DFT results

- monoclinic HfO2 in P21/c, vacancy–scandium complex (Va_O–Sc_Hf), lowest-energy configuration for each charge state: r2SCAN (remark: not checked against measurements) minimum eigenvalue of the elastic dipole tensor P(q = +1), electron chemical potential at the VBM (positive for a defect that expands the host) -4.7 eV, intermediate principal value of the force dipole tensor (elastic dipole, positive for dilation of the crystal) in the +1 charge state, E_F at the valence band top -0.4 eV, P_max(q = +1, E_F = E_VBM), largest eigenvalue of the elastic dipole tensor (positive = expansion) 2.2 eV
- HfZrO4 in Pc, Sb on Hf's site, net spin 1 μB at charge -2 and 0 μB at charge -3, in a metastable form at charge -3: r2SCAN (remark: one charge is never the lowest (negative U); the same atoms are lower as another defect; the host also self-traps holes; such energies were too low in their lab check) classical (Franck-Condon) emission energy for radiative hole capture at charge -3 3.08 eV
- hydroxylated hexagonal La2O3(0001) at a coverage of 10.0 OH per nm², reaction O-AlCl2* + H2O → O-AlCl(OH)* + HCl (co-reactant's ligand exchange; following O-H* + AlCl3 → O-AlCl2* + HCl; the grafted Al is bonded to one O and one OH of the surface), 1.20 nm² surface cell: ωB97M-V//r2SCAN+rVV10 (remark: not checked against measurements) precursor-state adsorption energy before reaction (negative = bound) -0.82 eV
- a regular Si-Si bond with added F near the interface of SiO2 on Si(001) (model 2), 1.9 Å into the Si from interface 1: r2SCAN (remark: one site in one model; shallow levels aren't counted; the passivant doesn't stay bonded at the defect; the defect moves or rebonds away from this site; its rebonding leaves an atom further out short of a bond) equilibrium trap charge state with E_F at E_v of Si 1 e, thermodynamically stable charge state for E_F at the Si CBM -1 e
- O-vacancy defect near the interface between HfSiO4 and Si(001), 0.7 Å into a-HfSiO4 from interface 2 (lower Si(001)/a-HfSiO4 interface), site bonded to 2 Hf and 1 Si: HSE06 (remark: one site in one model) net spin polarization N↑ − N↓ in charge state 0 0.00 μB, d_min(Si-Hf) across the vacancy, q = 0 3.06 angstrom
- amorphous ternary oxide containing indium and gallium in a mole ratio of 3 to 1, O atom (neighbours Ga at 1.86 Å (which has 5 O), In at 2.15 Å (6 O), In at 2.15 Å (6 O), In at 2.27 Å (6 O)), defect-free, melt-quenched sample 6: HSE06 ΔSCF on r2SCAN geometries (remark: not checked against measurements; a learned potential made the glass) ΔBE(O 1s) relative to the O mean in the defect-free film 0.18 eV
- Ag(111) slab, initially bare, with H surface coverage of 6.9 atoms per square nanometre, removal of one surface atom as Ag(g), 0.86 nm² surface cell: rev-vdW-DF2//r2SCAN+rVV10 (remark: not checked against measurements; an upper bound) lowest-energy removal cost among the sites examined, any ligands taken off the surface 3.44 eV
- α-quartz SiO2 in P3221, Ga on Si's site next to P on Si's site, in its lowest form at each charge: HSEsol (remark: not checked against measurements) minimum principal component of the elastic dipole tensor for q = 0 (positive = expansive) -3.0 eV, second-largest principal component of the elastic dipole tensor for charge state 0 (positive if the defect expands the lattice) -0.6 eV, P_1 in the 0 charge state (elastic dipole principal values ordered P_1 ≥ P_2 ≥ P_3, positive for dilatation of the crystal) 3.7 eV
- AlN, antimony substituting for nitrogen (Sb_N), total magnetization (μB): 1 for q = +1, 0 for q = 0: HISS (remark: this method missed its lab check) (+1/0) thermodynamic transition level above the valence band edge 2.37 eV, donor ionization energy (+1/0) 4.24 eV
- an O vacancy in amorphous In2O3 (in cells of 150 atoms): r2SCAN (remark: a learned potential made the glass; not checked against measurements; the RPA puts such levels lower in energy; only 11 of 24 sites gave a value; leaves out sites that trap nothing; some of its traps are shallow in r2SCAN, and may ionise in a larger cell) standard deviation over sites of the +2/0 transition level, both charges at one site 0.36 eV
- amorphous phase of In-Ga-Zn-O with 2:1:3 cation stoichiometry, O atom (bonded to 1 In and 2 Zn; to 2 In and 2 Zn without the defect; 2.50 Å from the defect) at an O vacancy (charge +2; the missing O was bonded to 1 Ga and 3 Zn; nearest metals Zn at 2.3 Å, Zn at 2.4 Å, Zn at 2.6 Å, Ga at 3.0 Å and Zn at 3.4 Å): LAK on r2SCAN geometries (remark: such values missed their lab check; a learned potential made the glass) ¹⁷O C_Q 4.91 MHz
- amorphous SnO2, reaction Sn-O + HBr → Sn-Br + H-O of one molecule with one Sn-O bond, at one 2.17 Å bond picked as typical, with the attacked Sn bonded to 6 O, and the leaving O to 3 Sn at angles of 101° and 106° to the bond: r2SCAN+rVV10 (remark: a learned potential made the glass; other bonds change too; the molecule falls apart with no barrier) zero-point energy correction to the reaction energy (relative to the free gas and the empty glass) 0.18 eV
- a single Hf adatom on bare CoSi2(111), ending in a Si-Co-Si trilayer: transition-state theory on RPBE with r2SCAN+rVV10's prefactor (remark: the same calculation in r2SCAN+rVV10 missed its lab check on barriers) adatom hop rate per path along the easy diffusion direction at 25 °C 6.2e-15 s⁻¹, adatom hop rate per path along the easy diffusion direction at 100 °C 1.5e-09 s⁻¹, adatom hop rate per path along the easy diffusion direction at 250 °C 0.0021 s⁻¹, adatom hop rate per path along the easy diffusion direction at 400 °C 5.2 s⁻¹
- substitutional N on the Si site with added H near the Si4O5N2/Si(001) interface, Si side of interface 1, d = 3.9 Å: HSE06 (remark: one site in one model; shallow levels aren't counted) q for all E_F within the Si band gap 0.00 e
- substitutional palladium impurity on a host site 0.7 Å below the stepped (211) face of iridium: rev-vdW-DF2 Pd height above the topmost atoms of the clean surface -0.56 angstrom, off-centre displacement of the palladium atom 0.16 angstrom, minimum Pd–Ir interatomic distance 2.68 angstrom, net Bader charge of Pd 0.02 e, largest atomic displacement in the host lattice 0.06 angstrom
- V_O defect in amorphous In-Ga-Zn oxide, In/Ga/Zn = 3/2/1, no. of sampled sites that can trap electrons: 29, Fermi level position: CBM: HSE06 (relaxed in HSE06) (remark: a learned potential made the glass; not checked against measurements) fraction of sites where charge state +2 has the lowest formation energy 72 %, fraction of sites where charge state 0 has the lowest formation energy 28 %
- HfO2 + 3.12 at.% Sr + 6.25 at.% Ta (cation basis), orthorhombic Pbca, antipolar, 0 GPa, Hf29Ta2SrO64 quasirandom supercell, single configuration: HSE06 on r2SCAN+rVV10 geometries (remark: not checked against measurements) HOMO offset relative to the polar orthorhombic Pca2_1 phase, with levels aligned at the anions 0.02 eV, ΔE_C relative to the polar Pca21 phase (aligned at the anions) -0.01 eV
- the reaction Ru(PhEt)(chd)* → Ru(PhEt)* + chd* on Ru(10-15) precovered with 1.2 PhEt per nm², 1.69 nm² cell, PhEt: ethylbenzene, chd: 1,3-cyclohexadiene: r2SCAN+rVV10//rev-vdW-DF2 (remark: the same calculation in rev-vdW-DF2 missed its lab check on clean surfaces' barriers; close to its periodic image, so may depend on the cell's size) energy of the activated complex relative to the reactant in the gas phase -5.39 eV, transition-state destabilisation relative to the clean surface, both energies referenced to the gas (positive = less stable) 0.32 eV
- Rh_5 on clean monoclinic WO3(001), most stable structure located, not reacted with the substrate: rev-vdW-DF2 (remark: the same calculation in r2SCAN+rVV10 missed its lab check) energy gain per atom on clustering of isolated adatoms (positive if clustering is favourable) 0.88 eV, ΔE for detaching one adatom to infinite separation on the surface 1.96 eV, formation energy per metal atom (reference: bulk metal) 1.85 eV, binding energy per atom relative to free atoms (positive = bound) 4.26 eV, reaction energy for dissociation into adsorbed fragments of 3 and 2 atoms 3.11 eV
- antipolar orthorhombic (Pbca) Hf0.75Zr0.25O2 with uncompensated vacancies on 6.25% of the O sites, stress-free, one quasi-random Hf24Zr8O60 cell: r2SCAN+rVV10 (remark: not checked against measurements) minimum pseudocubic lattice parameter 5.002 angstrom, intermediate axis length of the pseudocubic unit cell 5.024 angstrom, longest edge of the pseudocubic cell 5.225 angstrom
- amorphous Y2O3, one triplet O2 molecule, at one cell's bottleneck, centred 1.78 Å from the nearest atom of the undisturbed glass, closest contact O to O 2.12 Å: transition-state theory on r2SCAN+rVV10 (remark: not checked against measurements; a learned potential made the glass; bonds of the glass change; the search can miss sites where the gas takes an electron or reacts; for the intact gas, which may also react with the glass; the gas reacts beyond the saddle; the gas is partly an ion, which semilocal DFT favours; some of the gas's spin passes to the glass; a lower path may be missing; the top is approximate, as no saddle converged; uncertain by an order of magnitude or more; a real film may be far more permeable) log_10 of the 25 °C dilute-gas permeability through that cell, expressed in mol s⁻¹ m⁻¹ Pa⁻¹ -65.6, log_10 of the 200 °C dilute-gas permeability through that cell, expressed in mol s⁻¹ m⁻¹ Pa⁻¹ -47.2, log_10 of the 400 °C dilute-gas permeability through that cell, expressed in mol s⁻¹ m⁻¹ Pa⁻¹ -37.8
- β-Si3N4 (0001) surface with NH2 and NH coverages of 6.0 and 6.0 nm⁻², loaded with 2.7 nm⁻² HCl, one impact of a neutral 25 eV Ar atom, incident along the normal, aimed at a point 0.1 Å from the highest Si atom, on a line that passes 1.66 Å from H 4.3 Å above the top and 1.73 Å from N 3.3 Å above the top, slab at 0 K, at the moment of the greatest force on the projectile: r2SCAN (remark: not checked against measurements; one trajectory, not a mean) potential energy change ΔE_pot from the resting slab and far-off projectile 8.19 eV
- amorphous ternary oxide containing gallium and zinc in a mole ratio of 1 to 1, O atom (bonded to 3 Ga; 3.60 Å from the defect) at interstitial H (charge -1; as H on metal; nearest metals Zn at 1.6 Å, Zn at 2.0 Å, Zn at 3.2 Å, Ga at 3.2 Å and Zn at 3.5 Å): r2SCAN (remark: such values missed their lab check; a learned potential made the glass; usually not the lowest form at this charge) ¹⁷O C_Q 6.25 MHz, EFG asymmetry parameter η 0.05
- SrF2 in Fm-3m, fluorite, sheared on the (001) plane in the [110] direction, all other stresses relaxed to zero: RPBE (remark: past the first instability in r2SCAN) true shear stress τ at γ = 21.9% 3.58 GPa, true shear stress τ at γ = 22.8% 3.59 GPa, true shear stress τ at γ = 24.5% 3.56 GPa, true shear stress τ at γ = 28% 3.31 GPa
- 4H-SiC in P63mc, B on Si's site next to B on Si's site, 4H polytype, charge -1, C1 symmetry, local vibrational mode: the highest of 5, mostly of atoms other than the defect's B and B, in a phonon gap: r2SCAN kinetic energy fraction of the mode localized on a C neighbor at 1.65 Å from the defect B 0.33, kinetic energy fraction of the mode localized on a C neighbor at 1.67 Å from the defect B 0.15, squared amplitude of the normalized mass-weighted eigenvector on a C atom close to the defect 0.06, kinetic energy fraction of the mode localized on a C neighbor at 1.66 Å from the defect B 0.06, kinetic energy fraction of the mode localized on a C neighbor at 1.75 Å from the defect B 0.04
- ordered Ga0.25Al0.75P in P-43m, cobalt interstitial (Co_i), atomically ordered alloy, growth limit most favourable to defect formation, cobalt chemical potential of -0.33 eV measured from the element: r2SCAN with HSE06 band edges (remark: a lower state may be missing; not checked against measurements) formation energy E_f of the defect with charge +2 for a Fermi level at the top of the valence band 0.73 eV, formation energy E_f of the defect with charge +1 for a Fermi level at the top of the valence band 0.66 eV, formation energy E_f of the defect with charge 0 for a Fermi level at the top of the valence band 2.35 eV, formation energy E_f of the defect with charge -1 for a Fermi level at the top of the valence band 4.36 eV, formation energy with the Fermi level at midgap 1.81 eV
- hydroxylated monoclinic ZrO2(-111) at 2.3 terminal OH nm⁻², 2.3 bridging OH nm⁻² and 2.3 H2O nm⁻², etch step *Zr + *OH + HF(g) + NH3(g) → *Zr-F + H2O(g) + NH3(g) (HF turning OH into H2O, with NH3 as the proton's relay), 1.33 nm² surface cell: r2SCAN+rVV10 (remark: not checked against measurements; a higher saddle may lie on the way; the product is barely a minimum; the saddle covers only a later part of the step; the saddle covers only part of the step) E(TS) − E(adsorbed products) 0.01 eV
- the reaction Rh(Me-amd)(CO)2(g) + AlH3(N(CH3)3)(g) → Rh(s) + AlH2(Me-amd)(g) + N(CH3)3(g) + 2 CO(g) + 1/2 H2(g), Me-amd: N,N'-dimethylacetamidinate: ωB97M-V with measured sublimation enthalpies (remark: this method missed its lab check) enthalpy of reaction at 298 K -0.77 eV
- amorphous InGaZnO4 with a low mass density of 4.75 g cm⁻³, Ga atom (neighbours O at 1.79, 1.83, 1.89 and 1.94 Å; nearest metal Zn at 2.89 Å; 6.19 Å from the defect) at an O vacancy holding one H (charge 0; as H on metal; the missing O was bonded to 1 Ga and 2 Zn; nearest metals Ga at 1.7 Å, Zn at 2.8 Å, Zn at 2.8 Å, In at 3.0 Å and In at 3.6 Å): HSE06 on r2SCAN geometries (remark: a learned potential made the glass; this form is never the stable one in HSE06) s contribution to the local spin moment in the PAW sphere 0.004 electrons, p spin population ρ_p inside the atom's PAW sphere 0.004 electrons, d-projected spin population within the atomic PAW sphere 0.001 electrons
- the gas-phase protolysis Ta(CH3O)3F2 + CH3OH → Ta(CH3O)4F + HF: PW6B95-D3(BJ)//ωB97X-D3(BJ) (remark: the same calculation in ωB97M-V missed its lab check on activation energies; the saddle lies below the separated products; a lower saddle may exist) singlet TS enthalpy relative to isolated reactants (T = 298 K) 7.9 kJ mol⁻¹
- diamond-cubic Ge in Fd-3m, C on Ge's site next to N on Ge's site, net spin 1 μB at charge 0 and 0 μB at charge -1: HISS + one-dimensional multiphonon theory with HSE06 coupling (remark: other routes probably dominate; such values missed their lab check badly, and real capture can be far faster) direct multiphonon electron capture cross-section at 300 K, charge state 0 1.6e-16 cm²
- C2H5 on Cl/Mo(110) at an Cl precoverage of 8.9 atoms/nm², surface cell area 1.12 nm²: r2SCAN+rVV10//rev-vdW-DF2 (remark: the same calculation in rev-vdW-DF2 missed its lab check on clean surfaces) formation energy with CH4(g) and H2(g) as reference states 2.11 eV, shift in adsorption energy vs. the clean surface (positive if weaker) 1.73 eV